Computed values

Compound  Space group  Functional  Bulk modulus [GPa]
hexagonal Ru6Ge2Si  P-6, #174  MACE-MPA-0 (machine-learned potential)  221
NbVW  I4mm  DFT-PBEsol  224
tetragonal MgHf2Pd3  P4/mmm, #123  DFT-PBEsol  119
BaRhInSn  R3m  DFT-PBEsol  57
Hf3TaP  Pm-3m  MACE-MPA-0 (machine-learned potential)  144
Cd5MgS4Te2  Pmm2  PET-OMAD-S (machine-learned potential)  51
Pd5PtCu2  I4/mmm  PET-OMat-S (machine-learned potential)  175
tetragonal CuAgAl2Se4  I-4, #82  DFT-r2SCAN  66
rhombohedral Sr2Rh3Sn  R-3m, #166  PET-OMat-S (machine-learned potential)  88
trigonal CaGa2Si2  P-3m1, #164  PET-OMat-S (machine-learned potential)  52
cubic KNaCaSn  F-43m, #216  DFT-PBEsol  22
orthorhombic CoAl5  Pmmm, #47  DFT-HSE06  113
CaMgYWO6  Cm  SevenNet-0 (machine-learned potential)  138
tetragonal Mo4Ag  I4/m, #87  PET-OMat-S (machine-learned potential)  200
trigonal Li2BaCaP2  P-3m1, #164  optB88-vdW  47
cubic Sr2ZrAlO6  Fm-3m, #225  MACE-MPA-0 (machine-learned potential)  145
SiCO4  P1  DFT-PBEsol  68
Hg3Zn4Se7  R3  DFT-PBEsol  58
rhombohedral SrPbSn2O6  R3, #146  DFT-PBEsol  104
orthorhombic Fr2Se3  Cmc2_1, #36  DFT-PBEsol  11
trigonal Ta2CO  P-3m1, #164  SevenNet-l3i5 (machine-learned potential)  356
orthorhombic Sr2Au4ZnGaIn2  C222, #21  DFT-PBEsol  72
orthorhombic Ta2Ni2Sn  Cmmm, #65  DFT-PBEsol  187
hexagonal Sc2MoB6  P6/mmm, #191  DFT-PBEsol  242
rhombohedral Pb2CdSnTe4  R3m, #160  PET-OMat-S (machine-learned potential)  33
rhombohedral Ga2B2As3Sb  R3m, #160  MACE-MPA-0 (machine-learned potential)  76
trigonal Sr4B2O6BrCl  P3m1, #156  DFT-PBEsol  57
tetragonal ScPt5Al2  I4/mmm, #139  DFT-PBEsol  214
tetragonal BaPdSnSi2  I4mm, #107  DFT-PBEsol  80
trigonal Pb3SeTe2  P-3m1, #164  DFT-r2SCAN  45
Ra3BaO4  Cmmm  PET-MAD-S 1.6+D3(BJ) (machine-learned potential)  69
Cd2MgCaSe4  P2/m  PET-MAD-S 1.6+D3(BJ) (machine-learned potential)  65